Calculated properties

Zr5Zn2Al (No. 139)
functional: DFT-r2SCAN
B0: 104 GPa

ScCsTe2O8 (P-3m1)
functional: DFT-PBEsol
remark: doubtful
mh* (harmonic average over directions): 2.822 m0

SrYMg4Pt2 (Amm2)
functional: r2SCAN+SOC
remark: doubtful: it includes the strain energy of another functional's geometry
formation energy from the elements: -0.66 eV atom⁻¹

TaIrGe (No. 111)
functional: DFT-HSE06
remark: doubtful: it includes the strain energy of another functional's geometry
ΔE relative to the F-43m configuration: 261.8 meV atom⁻¹

ZnAl4As4S (No. 160)
functional: DFT-HSE06
theoretical VBM–CBM gap: 2.14 eV

V3GaC2 (No. 194)
functional: PET-OMat-S (machine-learned potential)
remark: without LO-TO splitting
highest phonon wavenumber at q = 0 (without LO–TO splitting): 679 cm-1

ordered SrZr0.5Hf0.5O3 (No. 225)
functional: DFT-PBEsol
cell volume per atom: 14.0 A^3/atom

H4MnAs3NS6 (R3), +2.25% biaxial strain in the (0001) plane
functional: DFT-r2SCAN
electron effective mass: 1.11 m0

CoCu5 (No. 12), at the lattice parameters of CoNi5
functional: PBEsol+DMFT
largest persistent d-electron local moment in the paramagnet: 0.782 μB
instantaneous d-shell moment (maximum over sites): 1.505 μB
quasiparticle mass enhancement: 1.961

LuGa3 (No. 139)
functional: PET-OMat-S (machine-learned potential)
lowest optical phonon frequency at Γ (imaginary shown as negative): 58.02 cm-1

Co5Ga4Al (P4/mmm), +0.75% uniaxial strain along [110]
functional: DFT (LDA)
remark: doubtful: the average over energy may be far from the value at the Fermi level itself, and can even change the other way
DOS near EF (about ±0.2 eV): 0.635 states/eV per atom

C18H14O2S2 (No. 2)
functional: rVV10
theoretical VBM–CBM gap: 0.74 eV

ordered Mg0.75Zn0.25Se0.5Te0.5 (No. 25)
functional: DFT-r2SCAN
remark: doubtful
mh* (harmonic average over directions): 0.446 m0

ε-Fe2N-type W2C, +0.8% strain applied along the [0001] axis
functional: HSE12s
DOS near EF (about ±0.2 eV): 0.486 states/eV per atom

Cr2Ti3Hf2N7 (No. 160)
functional: r2SCAN+rVV10
formation energy from the elements: -1.65 eV atom⁻¹

In2CaGe (No. 225)
functional: SCAN
theoretical VBM–CBM gap: 0.00 eV